First-principles data

1. hydroxylated α-cristobalite SiO₂(101) with 4.9 single silanols per nm², etch step (*CH2)(*O)2SiF + HF(g) + NH3(g) → (*O)2SiF2 + *CH3 + NH3(g) (HF breaking the Si-C back bond, with NH3 as the proton's relay; CH2 in place of one of the site's O neighbours), 1.63 nm² surface cell: r2SCAN+rVV10 (remark: this method missed its lab check on barriers) barrier height measured from the adsorbed state 2.18 eV, transition state energy with respect to the separated reactants 0.57 eV, activation energy of the reverse reaction, measured from the adsorbed products 1.79 eV
2. amorphous Al₂O₃ on an amorphous InGaZnO₄ substrate, Al atom (bonded to 4 O at 1.73 to 1.79 Å; 2.3 Å from the defect's centre; 3.4 Å into the amorphous Al2O3 from the interface) at an O vacancy with added H (charge +3; 3.4 Å into the amorphous Al2O3 from the interface) in a stack: PBEsol ΔSCF on HSE06 geometries (remark: atoms' shifts narrowly missed their lab check; one small model of the interface; includes a wider rearrangement of the stack; atoms move off their sites; the passivant doesn't stay bonded at the defect; the frozen core made Al's shifts 12% off in test molecules) Al 2p XPS peak shift toward higher binding energy from the average position inside the amorphous Al₂O₃ before the defect is introduced 0.29 eV, initial-state component of the Al 2p binding-energy shift, referenced to the average peak position inside the pristine a-Al₂O₃ 0.23 eV, Al 2p final-state shift, referenced to the mean peak position in the interior of the pristine amorphous Al₂O₃ 0.06 eV
3. moly disulfide (MoS₂), Mo recoil, 2H, PKA with 6 S neighbours, 150 atoms, T = 0 K, r2SCAN+rVV10 lattice, direction [-1 0.5 0.5 0.29], 24° from the closest bond vector, passing 1.0 Å from the S atom 2.2 Å ahead, one run with E_PKA = 20.6 eV: r2SCAN molecular dynamics instantaneous KE of the primary recoil (t = 6.56 fs) 18.24 eV, instantaneous KE of the primary recoil (t = 10.36 fs) 14.89 eV, instantaneous KE of the primary recoil (t = 14.64 fs) 10.52 eV, instantaneous KE of the primary recoil (t = 21.34 fs) 6.21 eV, instantaneous KE of the primary recoil (t = 30.1 fs) 4.52 eV, instantaneous KE of the primary recoil (t = 46.75 fs) 3.14 eV
4. the product complex of the gas-phase protolysis TaH2(CH3O)Cp2 + CH3OH → TaH(CH3O)2Cp2 + H2, singlet: ωB97X-D3(BJ) ΔS with respect to the free reactants at 298 K and 1 bar -143.6 J/(mol K), Σq_Hirshfeld (atoms of reactant 1) 0.23 e
5. wurtzite gallium mononitride, Si–Mn defect pair (Si_Ga–Mn_Ga), lowest-energy configuration for each charge state: HSE06 hybrid DFT (remark: the pair may not be bound; its two charges lie on unlike sites or axes; not checked against measurements) CTL (+2/+1) referenced to the valence band edge, cell volume changed hydrostatically by -1.5% 0.471 eV, CTL (+2/+1) referenced to the valence band edge, cell volume changed hydrostatically by +1.5% 0.437 eV, CTL (+2/+1) referenced to the valence band edge, -2% in-plane biaxial strain on (001) 0.365 eV, CTL (+2/+1) referenced to the valence band edge, +2% in-plane biaxial strain on (001) 0.356 eV, ε(+2/+1) − E_VBM for the lowest-energy orientation under [100] uniaxial stress at -1% strain 0.425 eV, ε(+2/+1) − E_VBM for the lowest-energy orientation under [100] uniaxial stress at +1% strain 0.444 eV
6. wurtzite zinc monoxide, Tc on the Zn site, lowest-energy configuration for each charge state: r2SCAN meta-GGA (remark: not checked against measurements) relaxation volume of the defect with charge +3, electron chemical potential at the VBM 17.5 Å^3, relaxation volume for q = +3, E_F at the CBM 22.4 Å^3, gradient of formation energy against tensile biaxial strain, (001) plane, charge +3, p-type limit (E_F at VBM) -251 meV/%, strain sensitivity of the charged-state formation energy at the VBM, q = +3, uniaxial tensile stress along [100], signed per unit tensile strain -66 meV/%
7. amorphous oxide of In and Ga in the atomic ratio 2:1, Ga atom (neighbours O at 1.83, 1.86, 1.88, 1.98 and 2.28 Å; nearest metal Ga at 2.88 Å; 2.76 Å from the defect) at interstitial H (charge +1; as a hydroxyl; nearest metals Ga at 2.4 Å, In at 2.6 Å, Ga at 2.7 Å, In at 2.7 Å and Ga at 2.8 Å): LAK on r2SCAN geometries (remark: such values missed their lab check; a learned potential made the glass) ⁷¹Ga QCC (C_Q) 22.1 MHz, asymmetry parameter η of the electric field gradient tensor 0.64
8. bond scission of adsorbed CH₃NC(CH₃)NCH₂ that gives CH₃CNCH₃* and CH₂N* on the Al-terminated (101̄1) surface of Ni₂Al₃: RPBE//rev-vdW-DF2 (remark: not checked against measurements) reaction energy with each species adsorbed separately 0.03 eV
9. (0001) face of beta-Si₃N₄ carrying 6.0 NH₂ and 6.0 NH groups per square nanometer, etch step (*N)2(*NH)Si(OH) + HCl(g) → (*N)2SiCl(OH)···*NH2 (HCl adding across the Si-N back bond (to *NH)), 1.50 nm² surface cell: HSE06-D3(BJ)//r2SCAN+rVV10 with a ωB97M-V cluster correction (remark: not checked against measurements; a proton is already shared or passed in the adsorbed state) reactant adsorption energy (negative if bound) -0.89 eV
10. Ru substituting for Cu at the (112)[1-10] symmetric tilt grain boundary in θ-CuAl2, one solute atom per 0.83 nm²: RPBE (remark: not checked against measurements) segregation energy at the most stable site, relative to a substitutional site in bulk CuAl₂ (negative = favorable segregation) -0.82 eV
11. hydroxylated α-Al2O3(0001), with 15.3 bridging OH per nm², reaction O-H* + Ti(OEt)4 → O-Ti(OEt)3* + EtOH (first ligand exchange), 1.37 nm² cell: HSE06-D3(BJ)//r2SCAN+rVV10 lowest unoccupied orbital energy of the slab on the vacuum scale after the step, once any gaseous product has left -1.27 eV
12. W in Pm-3n, Sb migration by the vacancy mechanism, on W's site, paired with a vacancy of W: PBEsol on r2SCAN geometries (remark: not checked against measurements) E_m (3D) 3.48 eV, highest transition-state energy among the impurity hops, referenced to the ground-state impurity–vacancy complex 1.35 eV, vacancy–solute binding energy, positive for attraction 1.14 eV
13. titanium disilicide (TiSi₂) in Fddd, isolated 0.62 nm thick (010) slab, a < b < c, 9 atomic layers thick, both surfaces Si-terminated and cut 0.72 Å above the next Ti layer, ordered F adlayer of 4.9 atoms/nm² on the top surface, transport along [100] at 300 K: RPBE on rescaled r2SCAN geometries (remark: not checked against measurements) width-normalised Sharvin conductance G_Sh/W 2.21 G₀/nm, Sharvin conductance per unit area 0.275 ×10¹⁵ S/m², ballistic G/A as a fraction of the bulk value 0.415, conductivity relative to bulk at the same constant relaxation time 0.183, fraction of the adsorbate-free film's ballistic conductance along the same lattice direction 0.555
14. diantimony tritelluride (Sb₂Te₃), Te recoil, tetradymite structure, site with 6 Sb neighbours, 140 atoms, T = 0 K, r2SCAN+rVV10 lattice, knock-on along [-0.35 1 -0.65 0.03] at 36° to the closest bond direction, path passing 0.9 Å from the Te atom 4.2 Å ahead: r2SCAN molecular dynamics (remark: not checked against measurements; from the kinematics of one head-on collision with a free atom) kinematic threshold energy E_th of incident Xe ions for any lasting lattice damage 10.4 eV, minimum electron kinetic energy to reach the recoil threshold for any residual lattice damage 427 keV
15. zinc-blende BP in F-43m, interstitial Au: r2SCAN with HSE06 band edges (remark: a lower state may be missing; spin-orbit coupling matters here, and is left out; less sure for a partly filled d or f shell) ε(+1/0) − E_v 1.44 eV, E_c − ε(+1/0) 0.53 eV
16. Mn on Mo's site beside an adatom of H in free-standing monolayer 2H-MoSe2: HSE06 hybrid DFT (remark: the same atoms are lower as another defect; a hybrid suits the metal reservoir poorly; a lower bound, as the guest's own compounds aren't counted; not checked against measurements) neutral formation energy under Mo-rich conditions, with Mn from α-Mn and H from H₂ gas 2.56 eV, neutral formation energy under Se-rich conditions, with Mn from α-Mn and H from H₂ gas 0.25 eV